CaP2RhTi (I-4m2, tetragonal) by MACE-MPA-0 (machine-learned potential) -> E_f -1.04 eV per atom